First-principles data

| Crystal | Symmetry | Case | Functional | Remark | Result |
|---|---|---|---|---|---|
| RhAuZn2 | P4/mmm, tetragonal | - | PBEsol + spin-orbit coupling | - | highest phonon energy ħω_max 28 meV |
| HgCdTe2 | P-4m2, tetragonal | positive charge carriers (holes) | HSE06 + spin-orbit coupling | - | thermoelectric power (TEP) at 900 K with doping of 1e+18 per cubic centimetre -16 μV K⁻¹; thermoelectric power (TEP) at 900 K with doping of 1e+19 per cubic centimetre 371 μV K⁻¹; thermoelectric power (TEP) at 900 K with doping of 1e+20 per cubic centimetre 210 μV K⁻¹; thermoelectric power (TEP) at 900 K with doping of 1e+21 per cubic centimetre 81 μV K⁻¹ |
| InHfSbO6 | P-31c | - | r2SCAN meta-GGA | - | In root mean square displacement (1D RMSD) at 0 K 0.033 Å; Hf root mean square displacement (1D RMSD) at 0 K 0.030 Å; Sb root mean square displacement (1D RMSD) at 0 K 0.029 Å; O root mean square displacement (1D RMSD) at 0 K 0.053 Å |
| SrNi2Sb2 | I4/mmm, tetragonal | - | r2SCAN meta-GGA | has imaginary modes | minimum phonon frequency (negative if imaginary) -52 cm-1; maximum phonon frequency 212 cm-1 |